First-principles data

formula, space group, method, result, lab value
KNaCoO₃, No. 107, r2SCAN+U, D_calc 3.43 g cm⁻³, -
MgIrZn₂, No. 139, r2SCAN, D_calc 10.09 g cm⁻³; signed distance to the hull of all other phases (positive above) 30 meV/atom; cohesive energy per atom 3.28 eV per atom; DOS at the Fermi level 0.34 per eV per atom, -
PdCl₂ (palladium dichloride), No. 63, r2SCAN+rVV10, D_calc 4.28 g cm⁻³; cohesive energy per atom 3.03 eV per atom, "PdCl2 (phase not stated): density = 4.08 g/cm³ (291 K), cohesive energy = 2.83 eV per atom (heats of formation)"
La₂Ac₂Ti₃O₁₂, No. 148, r2SCAN, D_calc 7.38 g cm⁻³; signed distance to the hull of all other phases (positive above) 15 meV/atom; cohesive energy per atom 6.96 eV per atom, -